bare Pt(111) surface, C atom (in C5MoO5; bonded to O and Mo) of reacted Mo(CO)6 (split into C5MoO5 (on Pt) and CO (on Pt)), 0.94 nm⁻² coverage by r²SCAN on r²SCAN+rVV10 geometries (remark: other products may be lower; a charge-transfer final state, so the main line may lie higher) -> Bader charge of C with the core hole (hole charge included) 0.36 e, number of electrons gained by the adsorbate on core-hole formation from Bader analysis, which overestimates the charge transfer 0.97
4H-carborundum, Au_Si defect, 4H phase, q = -3, Si lattice site with 4 Si–C distances of 1.89–1.90 Å by DFT (r2SCAN) -> mean Bader charge on 4 C atoms at 2.2 Å from the defect centre -2.49 e, mean Bader charge on 11 Si atoms at 3.1 Å from the defect centre 2.74 e